Crystal, Space group, System, Method, Result
In₅GaN₃Sb₃, "P3m1, trigonal", -, DFT-PBEsol, density of states within about 0.4 eV of the Fermi level 0.337 states/eV per atom
Mo₂WPt₆Cu₃, "Cmmm, orthorhombic", ε_biax = -2% in the (001) plane, DFT-r2SCAN, volume 14.1 Å³/atom
ScHfGa, "P4/nmm, tetragonal", using the ScHfSn cell parameters, DFT-r2SCAN, density of states within about 0.2 eV of the Fermi level 0.802 states/eV per atom
Sn₄SiCGe₄, "P1, triclinic", under 1 GPa pressure, DFT-HSE06, calculated smallest direct gap 0.540 eV